* InGaS3 [Cmc21], Mg on Ga's site: r2SCAN+rVV10 with HSE06 band edges (remark: further charges may be stable) spectral width of the emission at room temperature (e⁻ capture, initial q = 0) 0.40 eV
* BiSnSbO6 [P312], Bi vacancy: r2SCAN with HSE06 band edges spectral width of the emission at room temperature (e⁻ capture, initial q = -2) 0.68 eV
* zircon-type ScVO$_4$ [I4$_1$/amd], N dopant on an O site (N$_{O}$): r2SCAN with HSE06 band edges (remark: further charges may be stable) spectral width of the emission at room temperature (e⁻ capture, initial q = 0) 0.62 eV
* orthorhombic BaSi$_2$, Si monovacancy (V$_{Si}$), site 4c at 0.41 0.25 0.59: r2SCAN with HSE06 band edges spectral width of the emission at room temperature (e⁻ capture, initial q = +1) 0.25 eV
* TiSn7O16 [Immm], Al on Ti's site: r2SCAN with HSE06 band edges (remark: further charges may be stable) spectral width of the emission at room temperature (e⁻ capture, initial q = 0) 0.65 eV
* brownmillerite Sr$_2$ScGaO$_5$, Sc monovacancy (V$_{Sc}$): r2SCAN with HSE06 band edges spectral width of the emission at room temperature (e⁻ capture, initial q = -2) 0.70 eV
* Ca$_2$PdO$_4$ [Pbam], La dopant on a Ca site (La$_{Ca}$): r2SCAN with HSE06 band edges (remark: further charges may be stable) photoluminescence linewidth at room temperature for recombination of a valence-band hole with the defect in charge state 0 0.49 eV
* Sr$_3$Ga$_3$SbSi$_2$O$_{14}$ [P321], Mg dopant on a Ga site (Mg$_{Ga}$): r2SCAN with HSE06 band edges (remark: further charges may be stable) spectral width of the emission at room temperature (e⁻ capture, initial q = 0) 0.72 eV
* Mg2InSbN4 [Pmn21], Mg on In's site: r2SCAN with HSE06 band edges spectral width of the emission at room temperature (e⁻ capture, initial q = 0) 0.40 eV
* Hf$_2$N$_2$S [Immm], S monovacancy (V$_{S}$): r2SCAN with HSE06 band edges photoluminescence linewidth at room temperature for recombination of a valence-band hole with the defect in charge state 0 0.40 eV
* Sm(IO3)3 [P21/c], Er on Sm's site: r2SCAN with HSE06 band edges photoluminescence linewidth at room temperature for recombination of a valence-band hole with the defect in charge state -2 0.60 eV
* Ca(SCN)$_2$ [C2/c], Li dopant on a Ca site (Li$_{Ca}$): r2SCAN with HSE06 band edges (remark: further charges may be stable) spectral width of the emission at room temperature (e⁻ capture, initial q = 0) 0.59 eV